Computed values

[PBEsol+D3(BJ)] Hg2AsCl2 (C2/m), neutral Cl vacancy (site 2 of 3), 40-atom cell (remark: doubtful: a label or description may not fit the structure that was computed): calculated largest Eg near the Fermi energy = 1.432 eV